1. the reaction Mo(C6H6)2* → Mo(cyclo[CCHCHCHCHCH])(C6H6)* + H* on Mo(110) precovered with 4.6 H per nm², 1.75 nm² cell: harmonic transition-state theory on r2SCAN+rVV10//rev-vdW-DF2 (remark: the same calculation in rev-vdW-DF2 missed its lab check on clean surfaces' barriers; any barrier to entering the layer is left out; may be too fast, as any rise to the separated fragments isn't counted) log10 of the reactive sticking coefficient at 300 °C, neglecting site blocking by the layer 0.0
2. hydroxylated monoclinic HfO2(-111), with 2.3 terminal OH and 2.3 bridging OH per nm², C atom (bonded to 2 H and 2 C; 2.4 Å above the adsorbate-free surface's top heavy atom; one of 3 alike) of intact adsorbed HexSH, coverage 0.76 per nm²: r2SCAN+rVV10 shortest C–H bond 1.09 Å, longest C–H bond length 1.10 Å, shortest C–C bond 1.52 Å, maximum C–C bond length 1.53 Å
3. CuAu-I ordered InGaAs2 (P-4m2), C on As's site, In and Ga in alternate (001) planes (the real alloy is mostly random), charge -1, C2v symmetry, local vibrational mode: the 3rd highest of 3: RPBE at r2SCAN's lattice harmonic mode frequency ω (64-site supercell, Brillouin zone sampled at one point) 497 1/cm
4. interstitial hydrogen in amorphous indium gallium oxide (In:Ga = 3:1), mean of the values at the individual sites: DFT-HSE06 (remark: a learned potential made the glass; not checked against measurements; some of its traps are shallow in r2SCAN, and may ionise in a larger cell) energy change from the hydride to a hydroxyl with two neighboring trapped electrons at charge -1 -0.52 eV
5. amorphous Al2O3 film on amorphous SiO2, Si atom (bonded to 4 O at 1.58 to 1.78 Å; 2.9 Å from the defect's centre; 0.5 Å into the amorphous SiO2 from the interface) at an O vacancy (charge +2; 1.7 Å into the amorphous SiO2 from the interface) in a stack: HSE06 ΔSCF (remark: atoms' shifts narrowly missed their lab check; one small model of the interface; atoms move off their sites; not converged with the cell's size; the frozen core made Si's shifts 12% too large in test molecules) change in the same atom's Si 2p binding energy on introducing the defect 1.94 eV
6. a-In-Ga-O (cation ratio In:Ga = 2:1), O atom (bonded to 1 In and 2 Ga; 3.54 Å from the defect) at interstitial H (charge -1; as a hydroxyl; nearest metals Ga at 2.4 Å, In at 2.5 Å, Ga at 2.6 Å, In at 2.6 Å and In at 2.7 Å): LAK on r2SCAN geometries (remark: such values missed their lab check; a learned potential made the glass; metals trap two of the electrons, and in HSE06 such forms are almost never as stable as charge +1) ¹⁷O quadrupole coupling constant (C_Q) -3.85 MHz
7. o-Hf0.5Zr0.5O2(100)/a-SiO2 heterostructure, O atom (bonded to 2 Hf at 2.11 to 2.23 Å and 2 Zr at 2.13 to 2.22 Å; 2.4 Å from the defect's centre; 5.0 Å into the orthorhombic Hf0.5Zr0.5O2 from the interface) at an O vacancy (charge -2; 5.7 Å into the orthorhombic Hf0.5Zr0.5O2 from the interface) in a stack: HSE06 ΔSCF (remark: atoms' shifts narrowly missed their lab check; one small model of the interface; the alloy is an ordered stand-in) change in the same atom's O 1s binding energy on introducing the defect -0.28 eV
8. W(110) (clean surface), MoCl5 adsorbed on a full inhibitor layer of tris(dimethylamino)(methyl)silane (bound by SiMe(NMe2)3 → SiC5H15N2* + C2H6N*; 1.3 per nm²), in-plane cell area 1.48 nm²: transition-state theory on r2SCAN+rVV10 (remark: not checked against measurements; the inhibitors move aside, over an unknown barrier; with estimated vibrations) Arrhenius desorption activation energy of the intact molecule at 400 °C 3.37 eV, log10 of the prefactor of molecular desorption in s⁻¹ at 400 °C 18.7, log10 of the rate constant for non-dissociative desorption in s⁻¹ at 250 °C -13.8, log10 of the rate constant for non-dissociative desorption in s⁻¹ at 400 °C -6.5, log10 of the rate constant for non-dissociative desorption in s⁻¹ at 550 °C -2.0
9. the gas-phase dissociative electron attachment e⁻ + Pd(acac)2 → Pd(acac) + acac⁻, acac: acetylacetonato: r2SCAN-D4//ωB97X-D3(BJ) (remark: not checked against measurements) 0 K thermochemical threshold energy 1.09 eV
10. CuAu-ordered GaAlAs2 (P-4m2), interstitial Si, an ordered alloy: DFT-HSE06 (remark: a charge may not be stable; a lower state may be missing; the guest may have taken a host atom's site; this method missed its lab check) ε(4+/2+) − Ev 0.20 eV, Ec − ε(4+/2+) 1.65 eV
11. YZnGe (P63/mmc), structure optimized with r2SCAN: r2SCAN + Boltzmann transport with a constant mean free path (remark: this method missed its lab check; the mean Hall coefficient's sign depends on the scattering that is assumed; the bands' parts of the mean Hall coefficient nearly cancel, so unequal scattering could change even its sign) ordinary Hall coefficient for B ∥ a and ωcτ ≪ 1 at 295 K (RH < 0 for electrons) -6.75 ×10⁻¹⁰ m³/C, low-field ordinary Hall coefficient RH at 295 K for B ∥ c -3.90 ×10⁻¹⁰ m³/C, low-field ordinary Hall constant at 295 K, averaged over field directions (positive if hole-like) -5.80 ×10⁻¹⁰ m³/C
12. pristine surface of amorphous InGaZnO4, surface Zn atom (bonded to 3 O, and to O of the adsorbate; 0.7 Å below the adsorbate-free surface's top heavy atom; one of 3 alike) beside reacted Si(OEt)4 (split into C6H15O3Si (on O and Zn) and C2H5O (on Zn)), adsorbed at a surface density of 0.86 × 10¹⁴ per cm²: PBEsol ΔSCF on r2SCAN+rVV10 geometries (remark: its lab check passed, but had no case like this; one small patch, and a learned potential made the glass; its calibration, in a metal, may not carry over; other products may be lower) BE(Zn 2p3/2) relative to E_vac of the surface prior to adsorption (single-line experimental calibration) 1027.48 eV
13. Si(111), with one H on each top Si atom, C atom (in C9H24HfN3; bonded to 2 H, N and C; one of 3 alike) of the adsorbed product of the step Si-H* + Hf(NEtMe)4 → Si-Hf(NEtMe)3* + HNEtMe, coverage 0.87 per nm²: HSE06 ΔSCF on r2SCAN+rVV10 geometries (remark: not checked against measurements; the product may have lower forms) EB(C 1s) − EB(C 1s of C bonded to 2 H, N and C in gas-phase Hf(NEtMe)4) 0.02 eV
14. clean, distorted cubic TaN(100) surface, C atom (bonded to 3 H and C) of intact adsorbed EtOH, adsorbed at a surface density of 0.65 × 10¹⁴ per cm²: RPBE ΔSCF on r2SCAN+rVV10 geometries (remark: not checked against measurements; the thin slab distorts; the surface is metastable, as it has a lower form; the slab is probably too thin, so it may be 0.4 eV off; the hole is probably overscreened in this small cell) core-level C 1s binding-energy shift (relative to C bonded to 3 H and C in gaseous EtOH, after adding the adsorbate-free surface's work function) -1.18 eV
15. isolated neutral Te–Ta atom pair, head-on approach along the lowest potential curve found, at the stated c.m. energy: scalar-relativistic ωB97M-V (remark: not checked against measurements) apsis of the collision at 300 eV 0.996 Å, apsis of the collision at 1000 eV 0.744 Å, apsis of the collision at 3000 eV 0.549 Å
16. gaseous ZrMeF, name: fluoro(methyl)zirconium: binary-encounter-Bethe (BEB) theory on Hartree-Fock orbitals with an ωB97M-V threshold (remark: not checked against measurements; Hartree-Fock's electronic state may differ from DFT's; a ground state's spin is unsure) peak value of the total electron ionisation cross-section Q_ion 9.07 Å², energy of the electron-impact ionisation cross-section maximum 72 eV